crystal & space group & system & theory & result \\
\hline
SnV2S5Te & P3m1 & +1% biaxial strain in the (0001) plane & r2SCAN+D3(BJ) & calculated band gap 0.0 eV \\
rhombohedral Ga$_4$B$_3$N$_7$ & R3m, rhombohedral & - & DFT (r2SCAN) & K$_0$ 240 GPa \\